compound	system	method	remark	result
CH3C(C)CH3 adsorbed on Si-terminated TaSi2(10-12)	-	r²SCAN+rVV10//rev-vdW-DF2	the same calculation in rev-vdW-DF2 missed its lab check	formation energy ΔEf with respect to gaseous CH4 and H2 3.31 eV
gas-phase dissociative ionization e⁻ + SnEt3Cl → SnEt2Cl + C2H5⁺ + 2 e⁻	-	B2GP-PLYP-D3(BJ)//ωB97X-D3(BJ)	not checked against measurements	thermodynamic threshold energy at 0 K 10.79 eV
the coincidence interface of Ru(0001) with TiN(001)	matched at 16:11 surface cells, rotated by 4.3°, TiN strained by 3.1% and -0.2%	DFT (PBEsol)	the same calculation in r2SCAN missed its lab check; an idealized interface	thermodynamic work of adhesion 2.29 J/m2
aqueous conversion of [Ni(C7H4O3)(H2O)4] (octahedral, triplet, ligand bound by 1 carboxyl O and 1 phenolic O) to [Ni(C7H5O3)(OH)(H2O)4] (octahedral, triplet, ligand bound by 1 carboxyl O, protonated at phenolic O)	balanced by liquid water; ligand, in any protonation state: salicylate	ωB97M-V/SMD//B3LYP-D4 with no outer waters	not checked against measurements	standard Gibbs free energy change at 25 °C 28.6 kJ/mol